Computed values

| formula | case | method | remark | 0 K thermochemical threshold energy [eV] |
|---|---|---|---|---|
| gas-phase dissociative ionization e⁻ + CH2CHO → CH2=C=O + H⁺ + 2 e⁻ | parent molecule: vinoxy radical | ωB97M-V//ωB97X-D3(BJ) | not checked against measurements | 14.94 |
| gas-phase electron-impact dissociative ionization CHClBr2 + e⁻ → H⁺ + CClBr2 + 2e⁻ | - | CCSD(T)//ωB97X-D3(BJ) | - | 17.57 |
| the gas-phase dissociative electron attachment e⁻ + Mo(NtBu)(NMe2) → Mo(NMe2)⁻ + NtBu | - | ωB97M-V//ωB97X-D3(BJ) | not checked against measurements | 3.94 |
| gas-phase dissociative electron attachment e⁻ + BMeEt → BEt + CH3⁻ | - | B2GP-PLYP-D3(BJ)//ωB97X-D3(BJ) | not checked against measurements | 3.33 |
| gas-phase dissociative electron attachment e⁻ + SiH3(Me-amd) → SiH3⁻ + Me-amd | Me-amd: N,N'-dimethylacetamidinato | CCSD(T)//ωB97X-D3(BJ) | not checked against measurements | 2.56 |
| the gas-phase ion-pair formation e⁻ + TaCl2(OMe) → TaCl(OMe)⁺ + Cl⁻ + e⁻ | - | ωB97M-V//ωB97X-D3(BJ) | not checked against measurements; spin-contaminated | 8.43 |
| the gas-phase dissociative ionization e⁻ + InBr3(PMe3) → InBr3⁺ + PMe3 + 2 e⁻ | - | r²SCAN-D4//ωB97X-D3(BJ) | not checked against measurements | 11.48 |
| gas-phase electron-impact dissociative ionization CoFCl2 + e⁻ → Cl⁺ + CoFCl + 2e⁻ | - | CCSD(T)//ωB97X-D3(BJ) | not checked against measurements | 14.90 |
| GeCl2I⁻ formation by electron attachment to gas-phase GeCl3I with loss of a neutral chlorine atom | - | PBE0-D3(BJ)//ωB97X-D3(BJ) | not checked against measurements | -0.12 |
| gas-phase ion-pair dissociation e⁻ + CBr2I2 → CBr2I⁺ + I⁻ + e⁻ | - | CCSD(T)//ωB97X-D3(BJ) | not checked against measurements | 6.37 |
| the gas-phase dissociative ionization e⁻ + MoO2Me → MoO2⁺ + CH3 + 2 e⁻ | - | ωB97M-V//ωB97X-D3(BJ) | not checked against measurements | 11.63 |
| gas-phase dissociative electron attachment e⁻ + GeMeCl2 → GeMeCl⁻ + Cl | - | PBE0-D3(BJ)//ωB97X-D3(BJ) | not checked against measurements | 1.68 |